| formula | symmetry | case | method | remark | result |
|---|---|---|---|---|---|
| hydroxylated alpha-Al2O3 (0001) carrying 15.3 × 10¹⁴ bridging OH/cm² | - | band of the bend of CH bonded to two C (mixed with the bend of CH bonded to two C and Hf; the 7th highest in wavenumber of 7 such; 2 modes per cell) at the reacting site after the step O-H* + Hf(MeCp)2Me(OMe) → O-Hf(MeCp)2(OMe)* + CH4, 1.4 nm² surface cell | r2SCAN+rVV10 | not checked against measurements; the product may have lower forms | infrared intensity per cell for polarization perpendicular to the surface 65 km/mol |
| gas-phase dissociative ionization e⁻ + Ir(acac)(CO) → Ir(CO)⁺ + acac + 2 e⁻ | - | acac: acetylacetonato | B2GP-PLYP-D3(BJ)//ωB97X-D3(BJ) | not checked against measurements | minimum energy thermochemically required for the reaction at 0 K 12.46 eV |
| Si-terminated fluorite CoSi2(111) roughened by a half-monolayer strip of its own atoms between two straight steps | - | cut with its top layer 0.77 Å above the next (Co) layer, steps about 13.0 Å apart, 98 Å² surface cell | LAK + Boltzmann transport | the same calculation in r2SCAN missed its lab check on pure metals | diffuse scattering fraction 1 - p (0 for specular scattering) 0.543; ⟨Δρ·d⟩ per surface, average over current directions, thick film 10.35 μΩ cm nm; single-surface contribution to Δρ·d in a thick film with [10-1] current parallel to the steps 5.07 μΩ cm nm; surface-induced resistivity increment times thickness, Δρs·d, per surface (thick film, transport along [1-21], perpendicular to the steps) 15.61 μΩ cm nm |
| gas-phase dissociative electron attachment e⁻ + SnH3(NEt2) → SnH3⁻ + NEt2 | - | - | ωB97M-V//ωB97X-D3(BJ) | not checked against measurements | minimum energy thermochemically required for the reaction at 0 K 0.64 eV |
| amorphous indium gallium zinc oxide with an atomic ratio of In:Ga:Zn = 4:1:1 | - | Ga atom (bonded to 5 O; 3.42 Å from the defect) at an O vacancy (charge 0; the missing O was bonded to 3 In and 1 Zn; nearest metals In at 1.7 Å, In at 2.1 Å, Zn at 2.3 Å, In at 2.4 Å and Zn at 3.3 Å) | LAK on r2SCAN geometries | such values missed their lab check; a learned potential made the glass; it may ionize in a larger cell; the sign means little, as η is near 1 | ⁷¹Ga NMR quadrupolar coupling parameter C_Q 12.3 MHz |
| pristine copper (111) substrate | - | Cl atom (bonded to Al) of intact adsorbed AlCl3, surface coverage 1.14 nm⁻² | r2SCAN on r2SCAN+rVV10 geometries | - | Bader charge on Cl in the ground state -0.79 e; Bader charge of Cl with the core hole (hole charge included) -0.05 e; number of electrons gained by the adsorbate on core-hole formation from Bader analysis, which overestimates the charge transfer 0.55 |
| (101) surface of α-cristobalite SiO2 with a single-silanol density of 4.9 nm⁻² | - | etch step (*NH)(*O)2SiF + CH3F(g) → (*NH)(*O)SiF2 + *OCH3 (CH3F breaking the Si-O back bond; NH in place of one of the site's O neighbours), cell area 1.63 nm² | transition-state theory on HSE06-D3(BJ)//r2SCAN+rVV10 with a ωB97M-V cluster correction | r2SCAN+rVV10 missed its lab check on barriers | base-10 logarithm of the reaction rate in s⁻¹ per unoccupied site, starting from the gaseous reactant at 1 Torr and 25 °C -50.3; base-10 logarithm of the reaction rate in s⁻¹ per unoccupied site, starting from the gaseous reactant at 1 Torr and 250 °C -28.2; base-10 logarithm of the reaction rate in s⁻¹ per unoccupied site, starting from the gaseous reactant at 1 Torr and 600 °C -16.2; log10 k (k in s⁻¹, reaction from the adsorbed state, 25 °C) -46.4; log10 k (k in s⁻¹, reaction from the adsorbed state, 250 °C) -21.8; log10 k (k in s⁻¹, reaction from the adsorbed state, 600 °C) -8.7 |
| Ge | No. 227 | ordered alloy formed by replacing 1 out of every 8 Ge atoms with Sn, neutral Ge7Sn supercell, space group P-43m | DFT (PBEsol) | - | average lattice constant a (per host unit cell) 5.790 Å |
| amorphous indium gallium zinc oxide with an atomic ratio of In:Ga:Zn = 5:1:6 | - | Zn atom (bonded to 4 O at 1.89 to 2.12 Å), quenched sample no. 3, free of defects | r2SCAN with semicore states | such values missed their lab check; a learned potential made the glass | ⁶⁷Zn quadrupolar coupling constant C_Q 27.2 MHz |
| cubic GaAs | - | B_As, charge state -2 | HSE06 hybrid DFT | - | shortest B–Ga distance around B (×4) 2.09 Å; radial force constant kr between B and each of its 4 nearest Ga neighbours 7.7 eV/Å² |
| OH on (CH3)3CN-precovered Mo(110) (1.7 (CH3)3CN/nm²) | - | supercell area of 1.75 nm² | RPBE//rev-vdW-DF2 | the same calculation in rev-vdW-DF2 missed its lab check on clean surfaces | ΔE_form (ref. H2O(g) and H2(g)) -0.86 eV |
| Si0.5Ge0.5(100)-(2×1) slab whose dimer atoms each carry one H | - | Cl atom (bonded to Si of the surface) of reacted GeCl4 (split into Cl3Ge (on Ge) and Cl (on Si)), surface coverage 0.82 nm⁻² | r2SCAN+rVV10 | one random arrangement of the alloy; other products may be lower | d(Cl–Si_surf) 2.07 Å; vertical position with respect to the top non-H surface atom prior to adsorption 1.7 Å |
| amorphous InGaZnO4 (a-InGaZnO4) | - | Ga atom (neighbours O at 1.81, 1.84 and 1.87 Å; nearest metal Ga at 2.87 Å; 1.84 Å from the defect) with the most spin in its sphere at an O vacancy (charge +1; the missing O was bonded to 1 In, 2 Ga and 1 Zn; nearest metals Ga at 1.8 Å, Zn at 2.1 Å, In at 2.3 Å, Ga at 2.3 Å and Ga at 3.4 Å) | r2SCAN meta-GGA | not checked against measurements; a learned potential made the glass; it may ionize in a larger cell; this method's Ga and In couplings were 30 to 70% too small in two measured radicals; the isotropic part lacks core polarization; this form is never the stable one in HSE06 | isotropic average Tr(A)/3 of the ⁶⁹Ga hyperfine tensor 1580 MHz; ⁶⁹Ga principal hyperfine coupling (smallest in magnitude) 1526 MHz; intermediate-magnitude principal component of the gallium-69 hyperfine interaction 1529 MHz; ⁶⁹Ga hyperfine principal value (largest in magnitude) 1684 MHz |
| Al(CH3CH(CH2)CH3)* dissociating to Al* + CH3CH(CH2)CH3* on NiAl(110) terminated by both Al and Ni | - | - | harmonic transition-state theory on rev-vdW-DF2 | this method missed its lab check on barriers; the saddle has no imaginary mode on a rigid slab | log10 kf(200 °C) in s⁻¹ -3.2; log10 kf(300 °C) in s⁻¹ -0.5; log10 kf(400 °C) in s⁻¹ 1.3; 300 °C reverse rate constant per site at unit coverages, log10(k/s⁻¹) 10.1 |
| monolayer Ga2Se3 in the α-In2Se3 structure | - | at +2% biaxial strain, uniform polarization reversal at fixed lattice, starting with the fourfold metal below and sixfold above, s is the path length over all atoms | r2SCAN+rVV10 | not checked against measurements | height of the middle anion above the metals' mean at s = 0.29 Å 0.36 Å; height of the middle anion above the metals' mean at s = 0.58 Å 0.33 Å; height of the middle anion above the metals' mean at s = 0.88 Å 0.29 Å; height of the middle anion above the metals' mean at s = 1.13 Å 0.24 Å; height of the middle anion above the metals' mean at s = 1.48 Å 0.17 Å; height of the middle anion above the metals' mean at s = 1.74 Å 0.11 Å |
| bare Au(111) | - | ordered monolayer of the phosphonic acid C10H6F17O3P (R-PO(OH)2 → RPO3H* + ½ H2, R = 1H,1H,2H,2H-perfluorodecyl), 2.75 molecules per nm², 1 per cell | r2SCAN+rVV10 on rev-vdW-DF2 geometries | this kind of calculation missed its lab check; such changes were mostly too negative; without the herringbone reconstruction | change in work function after coating (Δφ) 0.92 eV |
| TiN(111) with a full layer of F in place of the next N layer, with adsorbed HfCl4 | - | coverage 1.08 per nm², reacted: split into HfFCl3 (with F from the surface, unbound) and Cl (on Ti), 1 Hf-Cl bond opened | vdW-DF2 | not checked against measurements; an idealized termination; other products may be lower | reactive adsorption energy from the gas (negative if exothermic) -0.55 eV |
| bare C54-TiSi2(001) slab | - | reaction MoCl5 → MoCl4* + Cl* at a full inhibitor layer of acetic acid (bound by AcOH → C2H3O2* + H*; 3.2 per nm²), 1.57 nm² surface unit cell, gas-phase pressure of 10 Pa | transition-state theory on optB88-vdW//r2SCAN+rVV10 | not checked against measurements; an unconfirmed saddle; other bonds change too; the slab has a lower form; with estimated vibrations | log₁₀ of the net reaction rate per surface site (s⁻¹) at 250 °C, side reactions ignored 4.1; log₁₀ of the net reaction rate per surface site (s⁻¹) at 400 °C, side reactions ignored 4.1; log₁₀ of the net reaction rate per surface site (s⁻¹) at 550 °C, side reactions ignored 3.8 |
| Cl at the coincidence interface of Cu(111) with Ta-terminated trigonal Ta2N(0001) | - | one solute atom per 0.72 nm², matched at 13:9 surface cells, rotated by 13.9°, Ta2N strained by -1.2% and -1.2% | RPBE | not checked against measurements; an idealized interface, with no sites tried inside the Ta2N | impurity segregation energy from substitutional solution in bulk copper, energetically most favourable site (negative if bound) -0.30 eV |
| O vacancy with added 2 F near the interface of SiO2 on the polar faces of 4H-SiC | - | 0.9 Å into a-SiO2 from interface 1, SiO2/4H-SiC(0001) (Si face) | HISS | one site in one model; shallow levels aren't counted | stable charge state across the 4H-SiC band gap 0.00 e |
| anatase TiO2 | - | Cu_Ti, charge 0, spin 3/2, about C2v symmetry, nucleus: O with 2 Ti at 1.92 Å and 1 Cu at 1.97 Å, 1.97 Å from the atom with the most spin | DD-PBE0 on HSE06 geometries | a lower, rearranged state exists; the sign means little, as η is near 1 | nuclear quadrupole coupling constant of ¹⁷O -3.79 MHz |
| amorphous indium gallium zinc oxide with an atomic ratio of In:Ga:Zn = 2:2:1 | - | Ga atom (neighbours O at 1.85, 1.87, 1.87 and 1.88 Å; nearest metal In at 3.17 Å; 3.57 Å from the defect) at interstitial H (charge +1; as a hydroxyl; nearest metals Ga at 2.3 Å, Ga at 2.3 Å, Zn at 2.4 Å, Zn at 2.5 Å and In at 2.6 Å) | HSE06 ΔSCF on r2SCAN geometries | not checked against measurements; a learned potential made the glass; includes a lasting rearrangement of the glass; without the cell's charged background, about 0.2 eV higher per unit of positive charge | ΔBE(Ga 2p) relative to the Ga mean in the defect-free film 0.48 eV |
| reaction RhCl(CO)2* → RhCl(CO)* + CO* on Si-terminated MnP-type RhSi(011) (axes b < a < c) | - | - | r2SCAN+rVV10//rev-vdW-DF2 | this method puts whole depositions too far uphill | surface reaction energy ΔE, each adsorbate in its own cell 0.22 eV |
| one Na atom on free-standing pristine monolayer 1H-WS2 | - | - | r2SCAN+rVV10 | not checked against measurements | penetration barrier through the sheet from the landing site 8.87 eV |